Simulation summary

Fe1 Ni3 [Pmmm, No. 47]; DFT-LDA; density of states within about 0.2 eV of the Fermi level 1.063 states/eV per atom; mean Fermi velocity 2.648 10⁵ m/s; spin polarisation near the Fermi level -61.10 %; largest spin moment on one atom 2.523 μB [experiment: Fe1 Ni3 (Cu3Au type, Pm-3m): ordered moment = 2.97 μB (for Fe, ordered, neutron diffraction)]
Au1 Ge2 Pd1 [Pmn21, No. 31]; DFT (PBE); density of states within about 0.2 eV of the Fermi level 0.406 states/eV per atom
WCoSi4 [P4/mmm]; vdW-DF2; density of states within about 0.2 eV of the Fermi level 0.291 states/eV per atom
fluorite-type terbium dihydride, -2.25% biaxial strain in the (111) plane; DFT (PBEsol) (remark: not the ground state; doubtful: the cells may differ in a second way, such as a distortion that only some of them made, so their differences needn't come from the stated change); density of states within about 0.2 eV of the Fermi level 2.628 states/eV per atom
face-centered cubic iridium; DFT (PBE); density of states within about 0.2 eV of the Fermi level 0.928 states/eV per atom; mean Fermi velocity 7.766 10⁵ m/s; shear modulus (Hill average) 229.9 GPa; Young's modulus (Hill average) 566.9 GPa; elastic constant C11 599.7 GPa; elastic constant C12 231.4 GPa [experiment: shear modulus = 210 GPa (fcc), Young's modulus = 517 GPa (polycrystal, annealed), C11 = 590 GPa (fcc), C12 = 242 GPa (fcc, 298 K)]
MnFe2Co [Pmmm]; WC; density of states within about 0.2 eV of the Fermi level 0.940 states/eV per atom; mean Fermi velocity 2.617 10⁵ m/s; spin polarisation near the Fermi level 56.32 %; largest spin moment on one atom 2.510 μB
Mo2 Re1 S5 Se1 [P3m1, No. 156], +3.6% shear strain between [1-100] and [0001]; PBE+D3(BJ); density of states within about 0.2 eV of the Fermi level 0.361 states/eV per atom; spin polarisation near the Fermi level 23.38 %; largest spin moment on one atom 0.433 μB; energy relative to the unstrained cell 1.946 meV/atom; shear stress 1.036 GPa
As1 B2 N1 [C2/m, No. 12]; vdW-DF-cx; density of states within about 0.2 eV of the Fermi level 0.145 states/eV per atom
Mo1 O5 W1 [I4mm, No. 107]; vdW-DF-cx; density of states within about 0.2 eV of the Fermi level 0.400 states/eV per atom
Al2 Co1 Ni1 [Fm-3m, No. 225]; DFT (PBE); density of states within about 0.2 eV of the Fermi level 0.563 states/eV per atom; mean Fermi velocity 4.194 10⁵ m/s; spin polarisation near the Fermi level -20.29 %; shear modulus (Hill average) 77.35 GPa; Young's modulus (Hill average) 200.2 GPa; elastic constant C11 210.3 GPa
Pt6 Sn1 Zn1 [P4/mmm, No. 123]; WC; density of states within about 0.2 eV of the Fermi level 0.722 states/eV per atom
GaAl3S4 [I-42m], at 5 GPa; r2SCAN meta-GGA; density of states within about 0.2 eV of the Fermi level 0.072 states/eV per atom
silicon carbide [Imm2, No. 44]; DFT (PBEsol); density of states within about 0.2 eV of the Fermi level 0.129 states/eV per atom
NbMoS4, sheet; DFT-LDA; density of states within about 0.2 eV of the Fermi level 0.493 states/eV per atom
CuIn2Bi2 [I4mm]; PBE+D3(BJ); density of states within about 0.2 eV of the Fermi level 0.506 states/eV per atom
Al3 Mo1 Ti4 [Cm, No. 8], -3% biaxial strain in the (100) plane, other dimensions held; r2SCAN meta-GGA; density of states within about 0.2 eV of the Fermi level 0.699 states/eV per atom; energy relative to the unstrained cell 31.98 meV/atom; mean in-plane stress, positive in tension -10.66 GPa
Ga4N3P [P3m1]; r2SCAN meta-GGA; density of states within about 0.2 eV of the Fermi level 0.050 states/eV per atom
Mo1 Re1 Se4 [P-6m2, No. 187]; SCAN; density of states within about 0.2 eV of the Fermi level 0.582 states/eV per atom; largest spin moment on one atom 0.001 μB
Hf1 N2 Ti1 [C2/m, No. 12], +2.4% biaxial strain in the (001) plane; r2SCAN+rVV10; density of states within about 0.2 eV of the Fermi level 0.429 states/eV per atom
copper gallium selenide [P3m1, No. 156]; DFT (PBE); density of states within about 0.2 eV of the Fermi level 0.193 states/eV per atom; mean Fermi velocity 2.438 10⁵ m/s
C1 N1 Zr2 [R-3m, No. 166]; DFT (PBEsol); density of states within about 0.2 eV of the Fermi level 0.256 states/eV per atom; mean Fermi velocity 8.052 10⁵ m/s
Ni1 Pd1 [P63/mmc, No. 194]; DFT (PBEsol); density of states within about 0.2 eV of the Fermi level 1.832 states/eV per atom; mean Fermi velocity 2.192 10⁵ m/s; spin polarisation near the Fermi level -78.31 %; largest spin moment on one atom 0.854 μB
Li3 Y1 [Fm-3m, No. 225]; r2SCAN meta-GGA; density of states within about 0.2 eV of the Fermi level 1.109 states/eV per atom; mean Fermi velocity 3.191 10⁵ m/s; elastic constant C11 15.47 GPa; elastic constant C12 23.87 GPa; elastic constant C44 1.37 GPa
Bi2 Ga1 Tl1 [P4/mmm, No. 123], on the lattice of TlInBi2; SCAN; density of states within about 0.2 eV of the Fermi level 0.441 states/eV per atom